Calculated properties

Ba₄Pu₃MoO₁₂ in No. 2 was studied in r2SCAN+U, where its nearest neighbours (Mo–O) equals 2.04 Å, its nearest neighbours (Pu–O) equals 2.16 Å and its nearest neighbours (Ba–O) equals 2.76 Å.